Simulation summary

Compound; Case; Theory; Remark; Lower limit of log10 of the uptake rate on Cl-terminated Si over that on SiO2 (150 °C); Upper limit of log10 of the uptake rate on Cl-terminated Si over that on SiO2 (350 °C)
dimerized Si(100) (2×1) with one Si-Cl bond on every dimer atom vs. a-SiO2 with [OH] = 4.1 nm⁻²; initial uptake of (1-ethyl-1,4-cyclohexadiene)(ethylbenzene)ruthenium with no inhibitor, precursor partial pressure 10 Pa; transition-state theory on rev-vdW-DF2//r²SCAN+rVV10 (no better than guessing on published processes); "this method missed its lab check on sticking probabilities; first steps on ideal surfaces, not a film's selectivity; one patch of a glass that a learned potential made; the limits are for a further step that takes 1 s or no time; the reference surface relaxed to a lower form; the slab has a lower form; this approach missed its lab check on selectivity; uptake on Cl-terminated Si may be too low; uptake on SiO2 is rough"; -21.7; -7.1